Simulation summary

[transition-state theory on HSE06-D3(BJ)//r2SCAN+rVV10] (100)-(2×1) Si0.5Ge0.5 with one H on each dimer atom, etch step (*Ge)2(*GeH)SiH + HCl(g) → (*Ge)2SiHCl + *GeH2 (HCl breaking the Si-Ge dimer bond), starting geometry around one Si atom: Si-H bond of 1.49 Å, Si-Ge bonds of 2.38, 2.39 and 2.44 Å, in a cell of 1.22 nm² (remark: r2SCAN+rVV10 missed its lab check on barriers; one random arrangement of the alloy): log10 of the rate of passing over the activation barrier in s⁻¹ per available site, gas reactant at 1 Torr, 25 °C = -17.8, log10 of the rate of passing over the activation barrier in s⁻¹ per available site, gas reactant at 1 Torr, 250 °C = -8.8, log10 of the rate of passing over the activation barrier in s⁻¹ per available site, gas reactant at 1 Torr, 600 °C = -3.8, common logarithm of the elementary-step rate constant in s⁻¹ at 25 °C, referenced to the adsorbed state = -12.2, common logarithm of the elementary-step rate constant in s⁻¹ at 250 °C, referenced to the adsorbed state = -2.3